Computed values

compound; space group; system; functional; remark; electron affinity [eV]
tungsten ditelluride; R3m; two-dimensional structure, 4 layers; PBE; doubtful; 3.85
ordered Ga0.5Al0.5N(11-20) surface; P3m1; 9.4 Å film; LAK; -; 3.19
SnGe5(0 1 0) surface; Imm2; 6.2 Å film, hydrogen-capped; PBE+D3(BJ); -; 3.73
ZnBi(0 0 1) surface; Pbca; 8.3 Å film; PBEsol; -; 4.03
LiCaGaAs2; P3m1; (11-20) surface, 4.2 Å film; PBEsol; -; 3.00
HfSnS3Se; Cm; two-dimensional structure, 1 layer; vdW-DF-cx; doubtful; 6.23
Ge4SSe3; Pmc21; sheet, 2 layers; optB88-vdW; doubtful; 3.66
Cs4PdNiSb4; C2/m; (010) surface, 15.1 Å film; PBE; doubtful: the cells may differ in a second way, such as a distortion that only some of them made, so their differences needn't come from the stated change; 2.10
alpha-antimony telluride; -; two-dimensional structure, 1 layer; r2SCAN+D3(BJ); -; 4.15
SnSiO4; Cmmm; (010) surface, 6.4 Å film; LAK; -; 5.58
scandium aluminate perovskite(0 0 1) surface; Pnma; 5.0 Å film; PBE; -; 2.81
BaSiN2; Cmce; (001) surface, 7.7 Å film; PBE; -; 1.36
GaInAsBi; P3m1; (11-20) surface, 6.5 Å film; HSE03; -; 4.13
ZrSiC2; R3m; (11-20) surface, 6.6 Å film; HSE06; -; 2.52
ordered Ba0.5Sr0.5F2(1 0 0) surface; P4/nmm; 8.4 Å film; r2SCAN; -; 0.48
Ga3PAs2(10-10) surface; P6_3mc; 3.4 Å film; HSE06@PBE; -; 3.10
InGaSeTe; P3m1; sheet, 1 layer; LDA; doubtful; 3.82
Cd4SSeTe2(11-20) surface; R3m; 8.8 Å film; HSE06; -; 3.85
RbLiS; P4/nmm; (100) surface, 13.1 Å film; HSE06@PBE; -; 1.33
ordered InP0.5As0.5(1 1 0) surface; I-42d; 12.9 Å film; PBE; -; 4.28
yttrium nitride; -; (001) surface slab, about 12 Å thick, with La for the outermost Y; PBE; -; 1.77
Al2SbP; R3m; (11-20) surface, 8.2 Å film; PBE+D2; -; 4.25
CdHgSTe(11-20) surface; P3m1; 6.6 Å film; HSE06; -; 3.90
W2MoS6; Cm; sheet, 1 layer; PBE; -; 3.93